Simulation summary

Calculations on TiZrBa2O6 in Fm-3m, No. 225 (+1% biaxial strain parallel to (001)) with PET-OMat-S (machine-learned potential) yield a lowest optical phonon at the zone centre (negative if imaginary) of -111.8 cm⁻¹.
With DFT (LDA), we obtain for PbGe3 in P3m1, No. 156 (lattice parameters set to SnGe3 values) a lowest optical phonon at the zone centre (negative if imaginary) of 27.85 cm⁻¹.
With DFT-r2SCAN, we obtain for SiGe in R3m, No. 160 (-0.5% biaxial strain parallel to (0001)) a lowest optical phonon at the zone centre (negative if imaginary) of 95.87 cm⁻¹.
With SevenNet-l3i5+D3(BJ) (machine-learned potential), we obtain for In2SeS in R3m, No. 160 (sheared by +3.38% between the [1-100] and [0001] axes) a lowest optical phonon at the zone centre (negative if imaginary) of 33.39 cm⁻¹.
With DFT-PBE, we obtain for CuO in P42/mmc, No. 131 (uniaxially strained by -1% along [110]) a lowest optical phonon at the zone centre (negative if imaginary) of 172.1 cm⁻¹.
With PET-OMat-S (machine-learned potential), we obtain for TiWGe in P-62m a lowest optical phonon at the zone centre (negative if imaginary) of 98.88 cm⁻¹.
Calculations on Ti2CaSrO6 in I-42m, No. 121 ((001) plane strained biaxially by -3.6%, remaining dimensions unchanged) with DFT-r2SCAN yield a lowest optical phonon at the zone centre (negative if imaginary) of 79.47 cm⁻¹, a mean electronic relative permittivity of 5.601, a long-wavelength refractive index (mean over directions) of 2.367 and a birefringence (extraordinary less ordinary index) of -0.019.
Calculations on Ti2Pb3SiO9 in P4/mmm, No. 123 with MACE-MPA-0 (machine-learned potential) yield a lowest optical phonon at the zone centre (negative if imaginary) of -332.2 cm⁻¹.
Calculations on Al5P2As2Sb in Imm2, No. 44 with SevenNet-l3i5+D3(BJ) (machine-learned potential) yield a lowest optical phonon at the zone centre (negative if imaginary) of 61.66 cm⁻¹.
With PET-OMat-S (machine-learned potential), we obtain for θ-TaN in P-6m2 (+2.4% uniaxial strain along [0001]) a lowest optical phonon at the zone centre (negative if imaginary) of 486.4 cm⁻¹.
Calculations on wurtzite HgTe with SevenNet-l3i5 (machine-learned potential) yield a lowest optical phonon at the zone centre (negative if imaginary) of 20.87 cm⁻¹.
With DFT-r2SCAN, we obtain for Au2La in P6/mmm, No. 191 (remark: doubtful) a lowest optical phonon at the zone centre (negative if imaginary) of 48.80 cm⁻¹.
Calculations on CdHgSTe in P3m1 (+1.6% biaxial strain in the (0001) plane) with Stillinger-Weber (force field) yield a lowest optical phonon at the zone centre (negative if imaginary) of 55.44 cm⁻¹.
With PET-MAD-S 1.6 (machine-learned potential), we obtain for SiSn in Pmma (+0.75% biaxial strain in the (001) plane) a lowest optical phonon at the zone centre (negative if imaginary) of 77.77 cm⁻¹.
Calculations on Sc3AlN4 in Pmmm with AM05 yield a lowest optical phonon at the zone centre (negative if imaginary) of 102.2 cm⁻¹.
Calculations on zinc blende CdSe in F-43m, No. 216 (uniaxially strained by -3% along [001]) with bond-order (force field) yield a lowest optical phonon at the zone centre (negative if imaginary) of 226.6 cm⁻¹.
Calculations on GaAl2As3 in I-4m2, No. 119 (+1% biaxial strain parallel to (110)) with SevenNet-l3i5 (machine-learned potential) yield a lowest optical phonon at the zone centre (negative if imaginary) of 83.36 cm⁻¹.
With PET-OMat-S+D3(BJ) (machine-learned potential), we obtain for ZnBeSe2 in P3m1, No. 156 a lowest optical phonon at the zone centre (negative if imaginary) of 70.66 cm⁻¹.
Calculations on TiSrO3 in P4mm, No. 99 (+0.8% biaxial strain parallel to (001)) with DFT-PBEsol yield a lowest optical phonon at the zone centre (negative if imaginary) of -121.6 cm⁻¹.
Calculations on Ti2ZrN3 in I4/mmm, No. 139 (+1% biaxial strain parallel to (001)) with DFT-PBEsol yield a lowest optical phonon at the zone centre (negative if imaginary) of 188.1 cm⁻¹.
Calculations on InAlB2P4 in R3m with PET-MAD-S 1.6 (machine-learned potential) yield a lowest optical phonon at the zone centre (negative if imaginary) of 55.44 cm⁻¹.
With PET-MAD-S 1.6 (machine-learned potential), we obtain for Ge3Si7 in R3m, No. 160 a lowest optical phonon at the zone centre (negative if imaginary) of 60.87 cm⁻¹.
Calculations on GaInAs2 in P3m1, No. 156 with DFT-PBEsol yield a lowest optical phonon at the zone centre (negative if imaginary) of 43.25 cm⁻¹.
With DFT-PBEsol, we obtain for Cu2CN2 in I4/mmm a lowest optical phonon at the zone centre (negative if imaginary) of 51.67 cm⁻¹.
Calculations on CdSnSe2 in P4/mmm, No. 123 with PBEsol+D3(BJ) yield a lowest optical phonon at the zone centre (negative if imaginary) of 42.59 cm⁻¹.
With DFT-PBE, we obtain for BiAlSe3 in R3c a lowest optical phonon at the zone centre (negative if imaginary) of 48.12 cm⁻¹.
With DFT-r2SCAN, we obtain for L10 IrTa a lowest optical phonon at the zone centre (negative if imaginary) of 123.3 cm⁻¹.
Calculations on AlY4N5 in I4/mmm, No. 139 (lattice parameters set to Sc4AlN5 values) with DFT-PBEsol yield a lowest optical phonon at the zone centre (negative if imaginary) of -226.9 cm⁻¹.
With PET-OMAD-S (machine-learned potential), we obtain for YMg2CSb in P4/mmm, No. 123 a lowest optical phonon at the zone centre (negative if imaginary) of 64.61 cm⁻¹.
With PET-OMat-S (machine-learned potential), we obtain for an atomically thin sheet of TiZrTe4 (-1.2% in-plane biaxial strain) a lowest optical phonon at the zone centre (negative if imaginary) of 61.68 cm⁻¹.
Calculations on 1T-SnSe2 in P-3m1, No. 164 (uniaxially strained by +2.25% along [11-20], zero transverse strain) with PET-OMat-S+D3(BJ) (machine-learned potential) yield a lowest optical phonon at the zone centre (negative if imaginary) of 117.1 cm⁻¹.
Calculations on B1 PbSe (+2% biaxial strain parallel to (111)) with DFT-PBE yield a lowest optical phonon at the zone centre (negative if imaginary) of -29.21 cm⁻¹.